Simulation summary

Si-H oxidation in Si(GeH3)(SiH3)2-H (SiGe model cluster) by CH3COOOH(aq) (3 further explicit waters, etchant at 1 mol/L, one-step oxidation) was studied in r2SCAN-D4/SMD//B3LYP-D4 (remark: this method missed its lab check; B3LYP-D4 and ωB97M-V disagree, so the saddle may be misplaced), where its Gibbs free energy of activation ΔG‡ at 25 °C for the greatest climb from the reactants or any previously reached minimum equals 76.9 kJ mol⁻¹ and its log10 of the per-bond transition state theory rate in s⁻¹ at 25 °C in 1 M etchant equals -0.7.

Within r2SCAN+rVV10, perovskite-phase SrTiO3 ((001) film clamped to the lattice of SrNbO3, space group Ima2, pseudocubic axes a ≤ b) (remark: not checked against measurements; omits the quantum motion that keeps real SrTiO3 non-polar) is found to have an average Ti polar off-centering along a of 0.147 angstrom, an average polar displacement of Ti along b of 0.147 angstrom and a site-averaged Ti polar displacement δc of 0.000 angstrom.

Within PBEsol, the band of the Si-Si stretch of SiH2 bonded to two Si (mixed with the motion of the slab's own bonds; the higher in wavenumber of 2 such; one mode per cell) at the reacting site before the step SiH2* → Si* + H2(g) (bridging the two atoms of one dimer (Si and Si)) on otherwise clean Si(001)-(2×1) surface (2.4 nm² cell) (remark: not checked against measurements) is found to have an IR band intensity per simulation cell (electric field along the surface normal) of 0.1 km/mol.

Within HSE06, hydrogen interstitial near the heterointerface of an amorphous SiO2 film on amorphous InGaZnO4 (5.7 Å into the amorphous SiO2 from interface 1, bonded to 1 O at charge +1, bonded to 1 Si at charge -1, Fermi level at the VBM of amorphous InGaZnO4, against H2 molecules) (remark: one site in one model; its depth differs with its charge; not checked against measurements) is found to have an E_f (q = +1) of -2.46 eV.

Within r2SCAN, cubic SiC (3C, F-43m) with 3.7% of the carbon atoms replaced by nitrogen (1.8×10²¹ cm⁻³) (periodic array of neutral dopants, at the undoped r2SCAN lattice, site symmetry -43m) (remark: not checked against measurements) is found to have an average first-shell distance around nitrogen of 1.916 angstrom, a distance of N from the ideal lattice position of 0.00 angstrom and an average nearest-neighbor distance of the replaced atom in the undoped crystal of 1.887 angstrom.

a Si dangling bond with mixed back-bonding (two C, one N) near nitrided-SiO2-covered 4H-SiC(11-20) (0.6 Å into the 4H-SiC from interface 2, total charge 0, reaction: Si• + NH3 → Si-NH2 + H) was studied in LC-ωPBE (remark: one path at one site in one model; the bonds that change differ from those named; an end point may not be fully relaxed; not checked against measurements), where its energy of the reaction-path starting point relative to the neutral dangling bond and NH3 at infinite separation equals -0.31 eV, its transition-state energy relative to the isolated neutral dangling bond and gas-phase NH3 equals 1.35 eV and its energy of the reaction-path end point relative to the neutral dangling bond and NH3 at infinite separation equals 0.65 eV.

Within HSE06 on r2SCAN geometries, a Zn atom (neighbours O at 1.89, 1.99 and 2.00 Å; nearest metal Zn at 2.85 Å; 2.96 Å from the defect) at an O vacancy (charge +1; the missing O was bonded to 2 Ga and 1 Zn; nearest metals Ga at 1.7 Å, Ga at 2.9 Å, Zn at 3.0 Å, Ga at 3.0 Å and Ga at 3.7 Å) in amorphous Ga-Zn oxide (Ga:Zn = 1:1) (remark: not checked against measurements; a learned potential made the glass; the isotropic part lacks core polarization; this form is never the stable one in HSE06) is found to have a ⁶⁷Zn Fermi contact coupling constant of 2.4 MHz, a smallest-magnitude ⁶⁷Zn A-tensor principal component of 2.1 MHz, an intermediate-magnitude principal value of the ⁶⁷Zn hyperfine tensor of 2.1 MHz and a largest-magnitude principal value of the ⁶⁷Zn hyperfine tensor of 2.9 MHz.

Within rev-vdW-DF2 on r2SCAN+rVV10 geometries, lone palladium atom on a free-standing one-layer 1T-PtSe2 membrane with one missing Se atom in the top face (remark: not checked against measurements) is found to have a through-layer migration barrier for an atom landing on the upper face, relative to its landing site of 3.00 eV and a bottom-to-top penetration barrier (Eb) from the as-landed adsorbed state of 1.37 eV.

Within ωB97M-V//ωB97X-D3(BJ), the gas-phase dissociative electron attachment e⁻ + SnMe4 → SnMe3⁻ + CH3 (remark: not checked against measurements) is found to have an Eth (thermochemical, 0 K) of 1.44 eV.

Within r2SCAN, diffusion of indium-site magnesium via indium vacancies in bixbyite In2O3 (path: the lowest for long-range travel, charge -4) (remark: the pair may not be bound; not checked against measurements) is found to have a migration energy barrier of 2.01 eV.

Within PBE0-D3(BJ)/SMD//B3LYP-D4, the aqueous cleavage of the W-O bond of WO2(OH)-OWO2OH (a cluster model of WO3) by NH2OH (by its O) (3 further explicit waters, etchant at 1 mol/L, a path on which the metal first binds the new group) (remark: this method missed its lab check; rough, as its top isn't a saddle; B3LYP-D4 and ωB97M-V disagree, so the saddle may be misplaced; the metal has fewer neighbors than in many solids, so may react far more easily than its film; the metal may hold too few waters; ωB97M-V's barriers on metals are below measured ones; forms with a further bridge, which can be much lower, were left out) is found to have a Gibbs free energy of activation ΔG‡ at 25 °C for the greatest climb from the reactants or any previously reached minimum of 53.7 kJ mol⁻¹ and a log10 of the per-bond transition state theory rate in s⁻¹ at 25 °C in 1 M etchant of 3.4.

An H on metal at an O vacancy holding two H (charge +2) in a-InGaZnO4 (cooling rate 270 K/ps) was studied in HSE06 on r2SCAN geometries (remark: such values missed their lab check, which had only other elements; a learned potential made the glass; some sites include a lasting rearrangement of the glass), where its average absolute value of C_Q(²H) across 8 sites equals 0.073 MHz, its ²H nuclear quadrupole coupling constant C_Q (absolute value, minimum over 8 sites) equals 0.054 MHz, its unsigned quadrupolar coupling C_Q of the ²H nucleus, greatest value among 8 sites equals 0.088 MHz and its 1σ variation over 8 sites in the unsigned ²H NMR quadrupolar coupling C_Q equals 0.011 MHz.

gaseous Ru(CO)3 was studied in ωB97X-D3(BJ), where its dipole moment μ equals 2.70 D.

the aqueous cleavage of the Sn-O bond of Sn(OH)3-OSn(OH)3 (a cluster model of SnO2) by acetic acid (3 further explicit waters, etchant at 1 mol/L, a path on which the metal first binds the new group) was studied in ωB97M-V/SMD//B3LYP-D4 (remark: this method missed its lab check; the change with temperature is unreliable; the metal has fewer neighbors than in many solids, so may react far more easily than its film; the metal may hold too few waters; ωB97M-V's barriers on metals are below measured ones; forms with a further bridge, which can be much lower, were left out), where its Gibbs free energy of activation ΔG‡ at 80 °C for the greatest climb from the reactants or any previously reached minimum equals 50.0 kJ mol⁻¹ and its log10 of the per-bond transition state theory rate in s⁻¹ at 80 °C in 1 M etchant equals 5.5.

Within r2SCAN+rVV10//rev-vdW-DF2, the Langmuir–Hinshelwood step cyclo[C(CHC)CCHCHCH](a) + O(a) → cyclo[C(CHC)CCCHCH](a) + OH(a) over Ru(0001) (remark: the same calculation in rev-vdW-DF2 missed its lab check) is found to have an activation barrier with respect to the separately adsorbed reactants of 1.75 eV.

Bi single atom on defective free-standing 1H-WSe2 monolayer with a seven-atom vacancy (1 W + its 6 Se neighbours) was studied in RPBE on r2SCAN+rVV10 geometries (remark: the same calculation in r2SCAN+rVV10 missed its lab check; the empty opening is metastable), where its binding energy at the global-minimum site with respect to the free atom, positive if bound equals 5.13 eV and its lowest-energy-site energy with respect to an adatom on the pristine monolayer equals -5.19 eV.